Simulation summary

At the r²SCAN with spin–orbit coupling level, Cu3AsSe2S2 (space group Fmm2) (remark: The undoped crystal's own electrons and holes change the coefficient by 10 μV/K or more up to 10²¹ per cm³ at 300 K, up to 10²¹ at 600 K and up to 10²¹ at 900 K, and the second set's often at heavier doping and lower temperature too. Those values hang on the overlap, and on giving electrons and holes the same relaxation time. r2SCAN can close a real gap) shows an intrinsic thermopower at 300 K of 29 μV K⁻¹, an intrinsic thermopower at 600 K of 44 μV K⁻¹ and an intrinsic thermopower at 900 K of 50 μV K⁻¹.

According to r²SCAN with spin–orbit coupling, Nb$_2$NiSe$_2$S$_4$ (space group C2/m, monoclinic) (remark: The undoped crystal's own electrons and holes change the coefficient by 10 μV/K or more up to 10²¹ per cm³ at 300 K, up to 10²¹ at 600 K and up to 10²¹ at 900 K, and the second set's often at heavier doping and lower temperature too. Those values, of which some even have their sign reversed, hang on the overlap, and on giving electrons and holes the same relaxation time. r2SCAN can close a real gap. HSE06 gives these bands no gap) has an intrinsic thermopower along the most conductive direction at 300 K of -5 μV K⁻¹, an intrinsic thermopower along the most conductive direction at 600 K of -12 μV K⁻¹, an intrinsic thermopower along the most conductive direction at 900 K of -16 μV K⁻¹, an intrinsic Seebeck coefficient along the second most conductive axis at 300 K of -5 μV K⁻¹, an intrinsic Seebeck coefficient along the second most conductive axis at 600 K of -15 μV K⁻¹ and an intrinsic Seebeck coefficient along the second most conductive axis at 900 K of -19 μV K⁻¹.

At the HSE06 with spin–orbit coupling level, Cd$_2$Sn$_2$As$_3$P (space group C2, monoclinic) shows an undoped Seebeck coefficient along the third-best conducting direction at 300 K of -686 μV K⁻¹, an undoped Seebeck coefficient along the third-best conducting direction at 600 K of -333 μV K⁻¹ and an undoped Seebeck coefficient along the third-best conducting direction at 900 K of -212 μV K⁻¹.

At the HSE06 with spin–orbit coupling level, Ge$_2$TeS$_2$ (space group Cc, monoclinic) shows an intrinsic thermopower along the most conductive direction at 900 K of -109 μV K⁻¹, an intrinsic Seebeck coefficient along the second most conductive axis at 900 K of 356 μV K⁻¹ and an undoped Seebeck coefficient along the third-best conducting direction at 900 K of -271 μV K⁻¹.

According to r²SCAN with spin–orbit coupling, Ba$_3$ZnON$_2$ (space group P4/mmm, tetragonal) (remark: The undoped crystal's own electrons and holes change the coefficient by 10 μV/K or more up to 10¹⁸ per cm³ at 600 K and up to 10¹⁹ at 900 K, and the second set's often at heavier doping and lower temperature too. Those values, of which some even have their sign reversed, hang on the gap, and on giving electrons and holes the same relaxation time. r2SCAN usually makes a gap too narrow. HSE06 gives these bands a gap of 1.21 eV) has an intrinsic thermopower at 300 K of -280 μV K⁻¹, an intrinsic thermopower at 600 K of -178 μV K⁻¹ and an intrinsic thermopower at 900 K of -138 μV K⁻¹.

According to HSE06 with spin–orbit coupling, ordered InAs$_{0.25}$P$_{0.75}$ (space group Amm2, orthorhombic) has an intrinsic thermopower at 600 K of -638 μV K⁻¹ and an intrinsic thermopower at 900 K of -403 μV K⁻¹.

According to r²SCAN with spin–orbit coupling, ordered Ba$_{0.5}$Sr$_{1.5}$Ge (space group Pmc2$_1$, orthorhombic) (remark: The undoped crystal's own electrons and holes change the coefficient by 10 μV/K or more up to 10¹⁸ per cm³ at 600 K and up to 10¹⁹ at 900 K, and the second set's often at heavier doping and lower temperature too. Those values, of which some even have their sign reversed, hang on the gap, and on giving electrons and holes the same relaxation time. r2SCAN usually makes a gap too narrow. HSE06 gives these bands a gap of 0.54 eV) has a S$_a$ (undoped, 300 K) of -22 μV K⁻¹, a S$_a$ (undoped, 600 K) of -72 μV K⁻¹, a S$_a$ (undoped, 900 K) of -124 μV K⁻¹, a Seebeck tensor component S$_{bb}$ at 300 K without doping of -402 μV K⁻¹, a Seebeck tensor component S$_{bb}$ at 600 K without doping of -275 μV K⁻¹ and a Seebeck tensor component S$_{bb}$ at 900 K without doping of -223 μV K⁻¹.

At the r²SCAN with spin–orbit coupling level, Sr$_6$Cu(CN$_2$)$_2$N$_3$ (space group P2$_1$/c, monoclinic) (remark: The undoped crystal's own electrons and holes change the coefficient by 10 μV/K or more up to 10¹⁸ per cm³ at 900 K, and the second set's often at heavier doping and lower temperature too. Those values hang on the gap, and on giving electrons and holes the same relaxation time. r2SCAN usually makes a gap too narrow. HSE06 gives these bands a gap of 2.31 eV; The holes are so heavy that they may hop rather than move in bands, which the calculation assumes) shows an intrinsic thermopower along the most conductive direction at 900 K of -726 μV K⁻¹, an intrinsic Seebeck coefficient along the second most conductive axis at 900 K of -886 μV K⁻¹ and an undoped Seebeck coefficient along the third-best conducting direction at 900 K of -915 μV K⁻¹.

At the r²SCAN with spin–orbit coupling level, Ba$_3$V$_2$Se$_8$ (space group R-3m, rhombohedral) (remark: The undoped crystal's own electrons and holes change the coefficient by 10 μV/K or more up to 10¹⁸ per cm³ at 900 K, and the second set's often at heavier doping and lower temperature too. Those values hang on the gap, and on giving electrons and holes the same relaxation time. r2SCAN usually makes a gap too narrow. HSE06 gives these bands a gap of 1.50 eV) shows an intrinsic thermopower at 600 K of 610 μV K⁻¹ and an intrinsic thermopower at 900 K of 448 μV K⁻¹.

At the r²SCAN with spin–orbit coupling level, Sr$_2$Bi$_2$O$_2$S$_3$ (space group C2/m, monoclinic) shows an intrinsic thermopower along the most conductive direction at 900 K of -328 μV K⁻¹, an intrinsic Seebeck coefficient along the second most conductive axis at 900 K of 781 μV K⁻¹ and an undoped Seebeck coefficient along the third-best conducting direction at 900 K of 794 μV K⁻¹.

At the r²SCAN with spin–orbit coupling level, Bi$_2$Sn$_5$S$_8$ (space group P-3m1, trigonal) (remark: The undoped crystal's own electrons and holes change the coefficient by 10 μV/K or more up to 10²⁰ per cm³ at 300 K, up to 10²⁰ at 600 K and up to 10²⁰ at 900 K, and the second set's often at heavier doping and lower temperature too. Those values hang on the overlap, and on giving electrons and holes the same relaxation time. r2SCAN can close a real gap. HSE06 gives these bands no gap) shows a S$_a$ (undoped, 300 K) of 10 μV K⁻¹, a S$_a$ (undoped, 600 K) of 36 μV K⁻¹ and a S$_a$ (undoped, 900 K) of 46 μV K⁻¹.

According to r²SCAN with spin–orbit coupling, Cu2TiTe3 (space group C2/m) (remark: The undoped crystal's own electrons and holes change the coefficient by 10 μV/K or more up to 10²⁰ per cm³ at 300 K, up to 10²⁰ at 600 K and up to 10²⁰ at 900 K, and the second set's often at heavier doping and lower temperature too. Those values hang on the overlap, and on giving electrons and holes the same relaxation time. r2SCAN can close a real gap. HSE06 gives these bands a gap of 0.32 eV) has an intrinsic thermopower at 300 K of 22 μV K⁻¹, an intrinsic thermopower at 600 K of 20 μV K⁻¹ and an intrinsic thermopower at 900 K of 30 μV K⁻¹.

According to HSE06 with spin–orbit coupling, Sr$_3$Al$_2$Si$_2$ (space group Immm, orthorhombic) has a S$_c$ (undoped, 300 K) of -12 μV K⁻¹, a S$_c$ (undoped, 600 K) of -27 μV K⁻¹ and a S$_c$ (undoped, 900 K) of -43 μV K⁻¹.

At the r²SCAN with spin–orbit coupling level, TlNbOBr$_4$ (space group C2, monoclinic) shows an intrinsic thermopower along the most conductive direction at 600 K of 143 μV K⁻¹, an intrinsic thermopower along the most conductive direction at 900 K of 148 μV K⁻¹, an intrinsic Seebeck coefficient along the second most conductive axis at 600 K of -209 μV K⁻¹, an intrinsic Seebeck coefficient along the second most conductive axis at 900 K of -134 μV K⁻¹, an undoped Seebeck coefficient along the third-best conducting direction at 600 K of 1133 μV K⁻¹ and an undoped Seebeck coefficient along the third-best conducting direction at 900 K of 755 μV K⁻¹.

At the r²SCAN with spin–orbit coupling level, Cd$_2$Ge$_2$As$_3$P (space group C2, monoclinic) (remark: The undoped crystal's own electrons and holes change the coefficient by 10 μV/K or more up to 10¹⁸ per cm³ at 600 K and up to 10¹⁹ at 900 K, and the second set's often at heavier doping and lower temperature too. Those values hang on the gap, and on giving electrons and holes the same relaxation time. r2SCAN usually makes a gap too narrow. HSE06 gives these bands a gap of 0.83 eV) shows an intrinsic thermopower at 300 K of -459 μV K⁻¹, an intrinsic thermopower at 600 K of -259 μV K⁻¹ and an intrinsic thermopower at 900 K of -174 μV K⁻¹.

According to HSE06 with spin–orbit coupling, Sb$_3$SeS$_3$ (space group P-1, triclinic) has an intrinsic thermopower at 300 K of -1 μV K⁻¹, an intrinsic thermopower at 600 K of -2 μV K⁻¹ and an intrinsic thermopower at 900 K of -4 μV K⁻¹.